According to rSCAN, Cs2CdSe2O6 (R-3m) (remark: doubtful: it includes the strain energy of another functional's geometry) has a ΔE<sub>f</sub> of -1.38 eV per atom.

At the PBE level, H4AsF (P63mc) shows a cell length a of 6.196 Å and a c-axis length of 9.927 Å.

At the PBEsol level, Ba<sub>2</sub>MgInSi<sub>2</sub> (Pmm2) shows an electronic DOS in a window of about ±0.4 eV centered on the Fermi energy of 0.489 states/eV per atom.

At the HSE06 level, Rb<sub>2</sub>NiTe<sub>2</sub> (Immm) shows a theoretical direct gap E<sub>g</sub>,dir of 2.217 eV.